Simulation summary

When a neutral Sr-site vacancy in SrFe₂As₂ (I4/mmm) (25-atom supercell) is calculated with PBE (remark: doubtful), the mean outward shift of the defect site's first shell of neighbours is -0.014 Å and the largest shift of a host atom is 0.097 Å. We ran PBEsol on a neutral Y-site vacancy in YNbO₄ (P2/c) (24-atom supercell) and found that its mean outward shift of the defect site's first shell of neighbours is 0.167 Å and its largest shift of a host atom is 0.324 Å. We ran PBE on a neutral Al-site vacancy in AlCu (R3̄m) (32-atom supercell) and found that its mean outward shift of the defect site's first shell of neighbours is -0.017 Å and its largest shift of a host atom is 0.057 Å. When a neutral S vacancy (site 3 of 5) in Cd3Zn3S5Se (P3m1) (36-atom cell) is calculated with PBEsol, the mean outward shift of the defect site's first shell of neighbours is 0.005 Å and the largest shift of a host atom is 0.770 Å. We ran r²SCAN on a neutral N vacancy (site 3 of 3) in W4MoN5 (P-6m2) (40-atom cell) and found that its mean outward shift of the defect site's first shell of neighbours is -0.042 Å and its largest shift of a host atom is 0.128 Å. We ran PBE on a neutral O-site vacancy (site 4 of 8) in ordered Hf₀.₂₅Zr₀.₅Ti₀.₂₅O₂ (Pm) (24-atom supercell) and found that its mean outward shift of the defect site's first shell of neighbours is 0.031 Å and its largest shift of a host atom is 0.136 Å. When a neutral Se vacancy in Cd3S2Se (P3m1) (24-atom cell) is calculated with PBE, the mean outward shift of the defect site's first shell of neighbours is -0.248 Å and the largest shift of a host atom is 0.495 Å. When a neutral Cd-site vacancy in ordered Cd₀.₇₅Hg₀.₂₅Se (P4̄3m) (32-atom supercell) is calculated with PBEsol, the mean outward shift of the defect site's first shell of neighbours is -0.261 Å and the largest shift of a host atom is 0.262 Å. We ran PBE+D3(BJ) on a neutral B-site vacancy (site 1 of 3) in AlB₃N₂P₂ (Cm) (32-atom supercell) and found that its mean outward shift of the defect site's first shell of neighbours is -0.578 Å and its largest shift of a host atom is 0.670 Å. When a neutral In-on-Cu antisite defect (site 3 of 4) in InCu₇O₄ (C2/m) (24-atom supercell) is calculated with PBE, the mean outward shift of the defect site's first shell of neighbours is 0.509 Å and the largest shift of a host atom is 0.529 Å. When a neutral S-on-Sn antisite defect (next to 5 S and 1 Te) in ordered SnS₁.₇₅Te₀.₂₅ (R3m) (24-atom supercell) is calculated with PBEsol, the mean outward shift of the defect site's first shell of neighbours is -0.047 Å and the largest shift of a host atom is 0.302 Å. When a neutral Ag-on-Al antisite defect (next to 4 Ag and 8 Al) in AgAl₃ (Cmmm) (32-atom supercell) is calculated with PBEsol, the mean outward shift of the defect site's first shell of neighbours is 0.003 Å and the largest shift of a host atom is 0.060 Å.